compound; symmetry; case; theory; remark; result; experiment
rhombohedral Al₅P₃Sb₂; R3m, no. 160; on the lattice of Ga5P3Sb2; PBEsol; -; lowest optical phonon at the zone centre (negative if imaginary) 37.10 cm⁻¹; -
LiNbO3-type MgSiO₃; -; -; PBEsol; -; static dielectric constant 13.4; MgSiO3 (phase not stated): static permittivity 6 (ceramic, at 1 MHz)
tetragonal AuTiHf; P4/nmm, no. 129; -; PBEsol; -; volume 18.1 Å³ per atom; -
NbAsS; Immm; -; PBEsol; -; volume 17.0 Å³ per atom; -
cubic pyrochlore Ta₂Ca₂O₇; -; at 7.5 GPa; GAM; -; "lowest optical phonon at the zone centre (negative if imaginary) -33.26 cm⁻¹; mean electronic relative permittivity 4.825; long-wavelength refractive index (mean over directions) 2.197; birefringence (extraordinary less ordinary index) 0.000"; -
orthorhombic VHf₃N₄; Pmmm, no. 47; -; PBEsol; -; net magnetic moment 0.14 μB per atom; -
Cd3SnSeTe3; P4/mmm; -; PET-OMAD-S (machine-learned potential); without LO-TO splitting; highest zone-center phonon frequency 146 cm⁻¹; -
orthorhombic Al₂PdY; Cmcm, no. 63; -; LDA; doubtful: it includes the strain energy of another functional's geometry; formation energy -0.82 eV per atom; -